crystal	case	theory	remark	result
amorphous In-Ga-Zn-O (In:Ga:Zn = 4:1:1)	O atom (bonded to 2 In and 1 Ga; 3.39 Å from the defect) at an O vacancy holding one H (charge +1; as H on metal; the missing O was bonded to 2 In and 2 Ga; nearest metals Ga at 1.8 Å, Ga at 2.0 Å, In at 2.3 Å, In at 2.4 Å and Ga at 3.4 Å)	LAK on r2SCAN geometries	such values missed their lab check; a learned potential made the glass	¹⁷O quadrupole coupling C_Q (eQV_zz/h) 3.71 MHz
amorphous In-Ga-Zn-O (In:Ga:Zn = 2:1:1)	O atom (bonded to 3 In at 2.01 to 2.12 Å), pristine, quenched model 1	LAK on r2SCAN geometries	such values missed their lab check; a learned potential made the glass	¹⁷O quadrupole coupling C_Q (eQV_zz/h) 4.49 MHz
amorphous InGaZnO4 generated with a cooling rate of 270 K/ps	O atom (bonded to 1 In, 1 Ga and 1 Zn; 3.29 Å from the defect) at an O vacancy (charge +2; the missing O was bonded to 2 In and 1 Zn; nearest metals Zn at 2.0 Å, In at 2.0 Å, In at 2.6 Å, Ga at 3.1 Å and Ga at 3.2 Å)	LAK on r2SCAN geometries	such values missed their lab check; a learned potential made the glass	¹⁷O quadrupole coupling C_Q (eQV_zz/h) 4.39 MHz
amorphous In-Ga-Zn-O (In:Ga:Zn = 10:1:1)	O atom (bonded to 3 In and 1 Zn; 3.95 Å from the defect) at an O vacancy (charge 0; the missing O was bonded to 2 In and 1 Zn; nearest metals In at 1.7 Å, In at 1.9 Å, Zn at 2.1 Å, In at 3.4 Å and In at 3.5 Å)	LAK on r2SCAN geometries	such values missed their lab check; a learned potential made the glass; it may ionize in a larger cell	¹⁷O quadrupole coupling C_Q (eQV_zz/h) -1.50 MHz
amorphous In-Ga-Zn-O (In:Ga:Zn = 5:1:3)	O atom (bonded to 1 Ga and 3 Zn; 3.28 Å from the defect) at an O vacancy (charge 0; the missing O was bonded to 1 Ga and 2 Zn; nearest metals Ga at 1.6 Å, Zn at 1.7 Å, Zn at 1.8 Å, In at 3.0 Å and Ga at 3.4 Å)	HSE06 on r2SCAN geometries	such values missed their lab check; a learned potential made the glass	¹⁷O quadrupole coupling C_Q (eQV_zz/h) -1.71 MHz
amorphous In-Ga-Zn oxide (In:Ga:Zn = 2:3:1)	O atom (bonded to 2 In, 1 Ga and 1 Zn; 2.82 Å from the defect) at interstitial H (charge +1; as a hydroxyl; nearest metals Ga at 2.4 Å, In at 2.6 Å, In at 2.9 Å, Zn at 3.0 Å and Ga at 3.1 Å)	LAK on r2SCAN geometries	such values missed their lab check; a learned potential made the glass; includes a lasting rearrangement of the glass	¹⁷O quadrupole coupling C_Q (eQV_zz/h) 1.84 MHz
amorphous In-Ga-Zn oxide (In:Ga:Zn = 4:2:3)	O atom (bonded to 1 In and 3 Zn at 2.00 to 2.21 Å), defect-free, quenched sample 2	DFT (r2SCAN)	such values missed their lab check; a learned potential made the glass	¹⁷O quadrupole coupling C_Q (eQV_zz/h) -3.24 MHz; quadrupole asymmetry parameter η 0.42
amorphous In-Ga-Zn-O (In:Ga:Zn = 1:3:6)	O atom (bonded to 2 In and 1 Zn; 3.52 Å from the defect) at interstitial H (charge -1; as H on metal; nearest metals Ga at 1.6 Å, Zn at 2.1 Å, In at 2.7 Å, Zn at 3.2 Å and Ga at 3.3 Å)	HSE06 on r2SCAN geometries	such values missed their lab check; a learned potential made the glass; usually not the lowest form at this charge; includes a lasting rearrangement of the glass	¹⁷O quadrupole coupling C_Q (eQV_zz/h) 5.47 MHz
amorphous oxide of In and Ga in the atomic ratio 1:2	O atom (bonded to 1 In and 2 Ga; 2.92 Å from the defect) at an O vacancy holding one H (charge -1; as H on metal; the missing O was bonded to 1 In and 3 Ga; nearest metals In at 2.0 Å, Ga at 2.1 Å, Ga at 2.2 Å, Ga at 2.4 Å and Ga at 3.2 Å)	DFT (r2SCAN)	such values missed their lab check; a learned potential made the glass; metals trap two of the electrons, and in HSE06 such forms are almost never as stable as charge +1	¹⁷O quadrupole coupling C_Q (eQV_zz/h) 4.54 MHz; quadrupole asymmetry parameter η 0.87
amorphous In-Ga-Zn-O (In:Ga:Zn = 3:2:1)	O atom (bonded to 3 In at 2.05 to 2.20 Å), pristine, quenched model 1	DFT (r2SCAN)	such values missed their lab check; a learned potential made the glass	¹⁷O quadrupole coupling C_Q (eQV_zz/h) 3.94 MHz; quadrupole asymmetry parameter η 0.75
amorphous oxide of In and Zn in the atomic ratio 1:1	O atom (bonded to 2 In and 2 Zn; 3.19 Å from the defect) at an O vacancy holding one H (charge -1; as H on metal; the missing O was bonded to 2 In and 1 Zn; nearest metals In at 1.6 Å, In at 1.8 Å, Zn at 2.3 Å, In at 3.2 Å and In at 3.3 Å)	LAK on r2SCAN geometries	such values missed their lab check; a learned potential made the glass; the structure isn't a minimum in HSE06; it may ionize in a larger cell; metals trap two of the electrons, and in HSE06 such forms are almost never as stable as charge +1; the sign means little, as η is near 1	¹⁷O quadrupole coupling C_Q (eQV_zz/h) -1.75 MHz
amorphous In-Ga-Zn-O (In:Ga:Zn = 1:2:1)	O atom (bonded to 2 Ga and 1 Zn; 3.74 Å from the defect) at interstitial H (charge -1; as a hydroxyl; nearest metals Zn at 2.3 Å, Zn at 2.4 Å, Ga at 2.5 Å, In at 2.7 Å and In at 3.0 Å)	LAK on r2SCAN geometries	such values missed their lab check; a learned potential made the glass; metals trap two of the electrons, and in HSE06 such forms are almost never as stable as charge +1	¹⁷O quadrupole coupling C_Q (eQV_zz/h) 5.17 MHz
amorphous In-Ga-Zn-O (In:Ga:Zn = 1:1:2)	O atom (bonded to 2 In, 1 Ga and 1 Zn; 3.71 Å from the defect) at interstitial H (charge -1; as a hydroxyl; nearest metals Ga at 2.4 Å, In at 2.6 Å, Zn at 2.9 Å, Ga at 3.1 Å and Ga at 3.3 Å)	HSE06 on r2SCAN geometries	such values missed their lab check; a learned potential made the glass; metals trap two of the electrons, and in HSE06 such forms are almost never as stable as charge +1; includes a lasting rearrangement of the glass; the sign means little, as η is near 1	¹⁷O quadrupole coupling C_Q (eQV_zz/h) -3.45 MHz
amorphous-phase Ga2O3	O atom (bonded to 4 Ga; to 3 Ga without the defect; 3.80 Å from the defect) at an O vacancy holding two H (charge 0; as two H on metals; the missing O was bonded to 3 Ga; nearest metals Ga at 1.7 Å, Ga at 1.9 Å, Ga at 2.1 Å, Ga at 2.9 Å and Ga at 3.2 Å)	DFT (r2SCAN)	such values missed their lab check; a learned potential made the glass	¹⁷O quadrupole coupling C_Q (eQV_zz/h) -3.32 MHz; quadrupole asymmetry parameter η 0.71
amorphous In-Ga-Zn oxide (In:Ga:Zn = 5:1:6)	O atom (bonded to 2 In and 1 Zn; 2.47 Å from the defect) at an O vacancy holding two H (charge +2; as one H on metal and a hydroxyl; the missing O was bonded to 3 In; nearest metals In at 2.0 Å, In at 2.3 Å, In at 2.6 Å, In at 2.9 Å and In at 3.3 Å)	DFT (r2SCAN)	such values missed their lab check; a learned potential made the glass	¹⁷O quadrupole coupling C_Q (eQV_zz/h) -5.03 MHz; quadrupole asymmetry parameter η 0.85
amorphous oxide of In and Ga in the atomic ratio 3:1	O atom (bonded to 4 In at 2.12 to 2.24 Å), pristine, quenched model 2	LAK on r2SCAN geometries	such values missed their lab check; a learned potential made the glass	¹⁷O quadrupole coupling C_Q (eQV_zz/h) -2.32 MHz